Calculated properties

- Rh(CH3)F5 + Al(CH3)3 → Rh(CH3)2F4 + Al(CH3)2F (gas-phase ligand exchange): ωB97X-D3(BJ) Rh-C bond length in the first product (bond formed by the reaction) 2.04 Å, first-product Mayer bond order for the newly created Rh–C bond 0.84, first product's Hirshfeld charge on rhodium 0.72 e, new Al–F bond length in the second product 1.67 Å, Mayer bond order of the second product's new aluminum–fluorine bond 1.06, partial atomic charge of aluminum in the second product (Hirshfeld method) 0.65 e
- transition state of the gas-phase protolysis Rh(EtCp)(CO)2 + N2H4 → Rh(NH2NH)(CO)2 + EtCpH, singlet path; EtCpH: 1-ethylcyclopentadiene: ωB97X-D3(BJ) interatomic distance R(Rh-C) of the cleaving bond 2.42 Å, MBO of the breaking Rh–C bond 0.54, interatomic distance R(H-N) of the cleaving bond 1.60 Å, MBO of the breaking H–N bond 0.18, r(Rh–N) for the bond being formed 2.04 Å, Mayer bond order of the incipient Rh···N bond 0.65
- activated complex through which Rh(CH2CHCH2)(CO)2 and GeH4 exchange ligands in the gas phase to form RhH(CO)2 and GeH3CH2CHCH2, singlet path, step 1 of 2: ωB97X-D3(BJ) r(Rh–C) of the scissile bond 2.15 Å, Mayer bond order (MBO) of the Rh–C bond cleaved during the reaction 1.78, r(Ge–H) of the scissile bond 1.71 Å, Mayer bond order (MBO) of the Ge–H bond cleaved during the reaction 0.53, separation of the rhodium and hydrogen atoms between which the reaction forms a bond 1.72 Å, Rh–H Mayer BO (bond made in the reaction) 0.43